| Formula | Case | Theory | Remark | Distance between the attacked P and the leaving O [Å] | Interatomic distance from the attacked P center to the F of the reacting molecule [Å] | Distance of the transferred hydrogen atom from the molecule's fluorine atom [Å] | Interatomic distance between the departing O and the migrating H [Å] |
|---|---|---|---|---|---|---|---|
| PSG with a 1:8 P:Si atomic ratio (modeled as Si₃₂P₄O₇₄) | reaction P-O + HF → P-F + H-O of one molecule with one P-O bond, one typical 1.56 Å bond, attacked P coordination: 4 O, leaving O coordination: 1 P + 1 Si, angle at leaving O: 143°, molecule adjacent, before reaction | r²SCAN+rVV10 | the glass is a bond-switching model | 1.55 | 3.22 | 0.96 | 3.91 |